protonolysis reaction WH₃F₃(g) + H₂(g) → WH₄F₂(g) + HF(g); transition-state theory with Eckart tunneling on r2SCAN-D4//ωB97X-D3(BJ) (remark: the same calculation in ωB97M-V missed its lab check on rates); log10 of the rate constant in cm³ molecule⁻¹ s⁻¹ (100 °C, high-pressure limit): -28.2; log10 of the rate constant in cm³ molecule⁻¹ s⁻¹ (200 °C, high-pressure limit): -24.8; log10 of the rate constant in cm³ molecule⁻¹ s⁻¹ (300 °C, high-pressure limit): -22.6; log10 of the rate constant in cm³ molecule⁻¹ s⁻¹ (400 °C, high-pressure limit): -21.0
ZrO₂(001) (monoclinic, hydroxylated, bridging OH at 7.5 nm⁻²), surface Zr atom (bonded to 6 O, and to N of the adsorbate; 1.0 Å below the adsorbate-free surface's top heavy atom) beside the adsorbed product of the step O-H* + Hf(NMe2)4 → O-Hf(NMe2)3* + HNMe2, adsorption density 0.93 nm⁻²; HSE06 ΔSCF on r2SCAN+rVV10 geometries (remark: its lab check passed, but had no case like this; the product may have lower forms; less sure for a transition metal in a compound); core-level Zr 3d5/2 binding-energy shift (relative to the substrate's own line): -0.13 eV